Simulation summary

Crystal & Case & Method & Central atom–ligand distance d(Mn–O) [Å] & Minimum center–ligand bond length r(Mn–C) [Å] & Center-to-ligand d$_{max}$(Mn–C) [Å] & C–Mn–C angle [°] & C-Mn-O bond angle (min.) [°] & Widest angle at manganese between Mn–C and Mn–O bonds [°] \\
\hline
gaseous Mn(OH)(CO)3 & name: tricarbonyl(hydroxo)manganese & ωB97X-D3(BJ) & 1.737 & 1.793 & 1.806 & 90 & 117 & 130 \\